Calculated properties

Q: What does rev-vdW-DF2 give for the band of the wag of AsH2 bonded to Si (one mode per cell) at the reacting site after the step AsH3(g) → AsH2* + H* (at the two atoms of one dimer (bare Si and bare Si)) on adsorbate-free Si(001)-(2x1) (2.4 nm² cell) (remark: the product may have lower forms)?
A: The harmonic frequency is 578 cm^-1.

Task: estimate the rev-vdW-DF2 result for the band of the O-H stretch of hydrogen-bonded OH bonded to Si (the lower in wavenumber of 2 such; one mode per cell) at the reacting site after the step O-H* + SiMe3Cl → O-SiMe3* + HCl on amorphous SiO2 with a surface OH density of 4.1 nm⁻² (1.5 nm² cell) (remark: such values missed their lab check in r2SCAN+rVV10; one small patch, and a learned potential made the glass; the product may have lower forms).
Answer: harmonic frequency 3284 cm^-1